DFT results

SrCu2Zn2 in I4/mmm by DFT (r2SCAN) => electric field gradient V_zz at Sr 2.63 ×10²¹ V/m², EFG asymmetry (Sr) 0.00, magnitude of the Sr quadrupole coupling constant 19.4 MHz, highest NQR transition frequency for Sr 3.24 MHz, electric field gradient V_zz at Cu -2.41 ×10²¹ V/m², EFG asymmetry (Cu) 0.00
ScCoZn in Pnma, orthorhombic by DFT (r2SCAN) => electric field gradient V_zz at Sc 1.41 ×10²¹ V/m², EFG asymmetry (Sc) 0.19, magnitude of the Sc quadrupole coupling constant 7.52 MHz, highest NQR transition frequency for Sc 1.60 MHz, electric field gradient V_zz at Co -4.13 ×10²¹ V/m², EFG asymmetry (Co) 0.25
PbInI2Cl in Cmcm by r²SCAN+rVV10 => electric field gradient V_zz at I -16.9 ×10²¹ V/m², EFG asymmetry (I) 0.02, magnitude of the I quadrupole coupling constant 282 MHz, highest NQR transition frequency for I 84.4 MHz, electric field gradient V_zz at Cl 4.55 ×10²¹ V/m², EFG asymmetry (Cl) 0.44
BaCu2 in P6/mmm, hexagonal by DFT (r2SCAN) => electric field gradient V_zz at Ba -6.93 ×10²¹ V/m², EFG asymmetry (Ba) 0.00, magnitude of the Ba quadrupole coupling constant 39.5 MHz, highest NQR transition frequency for Ba 19.8 MHz, electric field gradient V_zz at Cu 4.87 ×10²¹ V/m², EFG asymmetry (Cu) 0.00
Zr2NiGa8 in P4/mmm, tetragonal by DFT (r2SCAN) => electric field gradient V_zz at Zr -1.25 ×10²¹ V/m², EFG asymmetry (Zr) 0.00, magnitude of the Zr quadrupole coupling constant 5.32 MHz, highest NQR transition frequency for Zr 1.60 MHz, electric field gradient V_zz at Ni 0.84 ×10²¹ V/m², EFG asymmetry (Ni) 0.00
Hf3TaMn3Fe5 in P3m1, trigonal by DFT (r2SCAN) => electric field gradient V_zz at Ta -0.78 ×10²¹ V/m², EFG asymmetry (Ta) 0.00, magnitude of the Ta quadrupole coupling constant 60.2 MHz, highest NQR transition frequency for Ta 12.9 MHz, electric field gradient V_zz at Mn -2.42 ×10²¹ V/m², EFG asymmetry (Mn) 0.01
MnPt6Al5 in C2/m by DFT (r2SCAN) => electric field gradient V_zz at Mn -1.70 ×10²¹ V/m², EFG asymmetry (Mn) 0.22, magnitude of the Mn quadrupole coupling constant 13.6 MHz, highest NQR transition frequency for Mn 4.03 MHz
Pd8Bi2Sb in Immm, orthorhombic by DFT (r2SCAN) => electric field gradient V_zz at Bi -16.7 ×10²¹ V/m², EFG asymmetry (Bi) 0.40, magnitude of the Bi quadrupole coupling constant 170 MHz, highest NQR transition frequency for Bi 28.0 MHz, electric field gradient V_zz at Sb -5.77 ×10²¹ V/m², EFG asymmetry (Sb) 0.47